Computed values

According to SCAN+rVV10, a (100) film of SrAuBi2 (about 7 Å thick (on the ordered crystal's own axes)) has a work function φ of 3.56 eV.